- tetragonal BaGa4 (I4/mmm): r2SCAN formation enthalpy -0.5 eV/atom
- tetragonal Sr2MgPd3As4 (P-4m2): r2SCAN formation enthalpy -0.9 eV/atom
- tetragonal Y2Ni4ZnAs3 (P-4m2): r2SCAN formation enthalpy -0.8 eV/atom
- orthorhombic SrRhO2 (Cmcm): r2SCAN formation enthalpy -1.9 eV/atom